Calculated properties

Formula	Case	Functional	Remark	ΔEr averaged over coverage from 0 to this value [eV]
rearranged form of hydroxylated hexagonal La2O3(0001), with OH, after replacing 5.0 OH per nm² by Br	reaction OH(surface) + 1/2 Br2(g) → Br(surface) + 1/2 O2(g) + 1/2 H2(g), 1.20 nm² cell	HSE06//r²SCAN+rVV10	not checked against measurements; a rebuilt layer, which a real surface needn't reach	1.19
rearranged form of amorphous Al2O3 with OH, after replacing 0.9 OH per nm² by F	reaction OH(surface) + 1/2 F2(g) → F(surface) + 1/2 O2(g) + 1/2 H2(g), 1.11 nm² cell	r²SCAN+rVV10	not checked against measurements; one patch of a glass that a learned potential made	-0.91